Task: estimate the r2SCAN meta-GGA result for calcium-doped InAs (F-43m) with a dopant concentration of 5.6×10²⁰ atoms/cm³ (3.12% of the indium replaced) (periodically arranged neutral impurities, cell dimensions from r2SCAN+rVV10 for the undoped crystal, no spin-orbit interaction) (remark: the same calculation in HSE06 missed its lab check).
Answer: rise of the absorption edge 0.476 eV, optical effective mass of the holes 0.550 m_e and unscreened plasma energy 1.18 eV

Task: estimate the r2SCAN meta-GGA result for sodium-doped ZnSe (F-43m) with a dopant concentration of 3.4×10²⁰ atoms/cm³ (1.56% of the zinc replaced) (regularly spaced neutral dopants, constrained to the pristine r2SCAN cell, no SO coupling) (remark: the same calculation in HSE06 missed its lab check).
Answer: rise of the absorption edge 0.174 eV, optical effective mass of the holes 0.792 m_e and unscreened plasma energy 0.773 eV

Task: estimate the TASK on r²SCAN geometries result for bulk GaSb (F-43m) in which Ge substitutes for 6.25% of the Ga (N_Ge = 1.1×10²¹ cm⁻³) (periodically arranged neutral impurities, cell dimensions from r2SCAN+rVV10 for the undoped crystal, no spin-orbit interaction) (remark: the same calculation in HSE06 missed its lab check).
Answer: rise of the absorption edge (undoped host with as many electrons in rigid bands) 0.775 eV, optical effective mass (undoped host with as many electrons in rigid bands) 0.204 m_e and unscreened plasma energy (undoped host with as many electrons in rigid bands) 2.73 eV

Task: estimate the LAK on r²SCAN geometries result for bulk ZnTe (F-43m) in which Li substitutes for 6.25% of the Zn (N_Li = 1.1×10²¹ cm⁻³) (periodically arranged neutral impurities, cell dimensions from r2SCAN+rVV10 for the undoped crystal, no spin-orbit interaction) (remark: the same calculation in HSE06 missed its lab check).
Answer: rise of the absorption edge (undoped host with as many holes in rigid bands) 0.454 eV, optical effective mass (undoped host with as many holes in rigid bands) 0.548 m_e and unscreened plasma energy (undoped host with as many holes in rigid bands) 1.67 eV